Compound  Symmetry  Theory  Result
WMoTeSe3  P3m1  r2SCAN+rVV10 shifted to the HSE06 gap  refractive index in the long-wavelength limit 3.67; high-frequency dielectric constant 13.4; 589 nm refractive index 4.23; birefringence in the long-wavelength limit 0.766; birefringence value (Δn) at λ = 589 nm 1.015; E_onset (direct absorption, α = 1/μm) 1.51 eV
orthorhombic AlAgS₂  Pna2₁  r²SCAN  electron mass parallel to the c-axis 0.23 mₑ; b-axis electron effective mass 0.26 mₑ; conduction-band effective mass along a 0.27 mₑ
NaBa3Eu3Si6O20  Ama2  r²SCAN  μ_0M_s 0.43 T
orthorhombic Sn₂In₂RbCl₇  Imm2  HSE06  calculated electronic band gap 2.36 eV
monoclinic MgSc₂  C2/m  r²SCAN  mean Bader charge on magnesium atoms -0.14 e
triclinic RuAgH₂Cl₈  P1̄  r2SCAN+rVV10 shifted to the HSE06 gap  calculated E_onset − E_g 0.27 eV; E_onset (direct absorption, α = 10/μm) 1.07 eV; α_dir(589 nm) 13 per μm; maximum theoretical PV efficiency for a 0.5-micrometer-thick absorber (direct absorption only) 20.9 %
tetragonal SnCuSb₂  I4̄2d  r2SCAN+rVV10  average volume of copper atoms by Bader partitioning 18.2 Å³; average volume of tin atoms by Bader partitioning 30.1 Å³; average volume of antimony atoms by Bader partitioning 34.0 Å³
monoclinic BiPt₂Ca₂  C2/c  r²SCAN  volume per atom 23.2 Å³/atom
RhSbS3  P21/m  HSE06  calculated direct gap E_g^dir 1.08 eV; calculated band gap with SOC 0.64 eV; calculated SOC-corrected minimum direct gap 1.07 eV
monoclinic ZrCs₄O₄  P2₁/c  HSE06  calculated electronic band gap 4.33 eV
rhombohedral IrCr₂N  R3m  r²SCAN  number of electrons in occupied 3d states per Cr atom 4.8; occupied Cr 3d band center relative to the Fermi level -2.74 eV; number of electrons in occupied 5d states per Ir atom 7.9; occupied Ir 5d band center relative to the Fermi level -3.59 eV; number of electrons in occupied 2p states per N atom 4.2; occupied N 2p band center relative to the Fermi level -5.76 eV
cubic TlCdEu₂  Fm3̄m  r²SCAN  density of states at the Fermi level with spin-orbit coupling 0.82 per eV per atom
Ba5Cu2  C2/c  r²SCAN  5d-projected local density of states at the Fermi level per eV per barium atom 1.07; 3d-projected local density of states at the Fermi level per eV per copper atom 0.040
VOF2  P1  r2SCAN+U  T_ord (mean field) 282 K; Curie–Weiss θ 244 K; magnon bandwidth 231 meV
Na2ZnSiO4  Pc  r²SCAN  K/G 2.45; longitudinal speed of sound 6.21 km s⁻¹; transverse speed of sound 3.19 km s⁻¹; average sound velocity 3.58 km s⁻¹; Debye temperature θ_D 459 K; minimum lattice thermal conductivity κ_min 1.3 W/m·K
SrRhZn2  R-3m  r²SCAN  absorptive part of the interband relative permittivity at 3 eV 7.2; absorptive part of the interband relative permittivity at 5 eV 2.9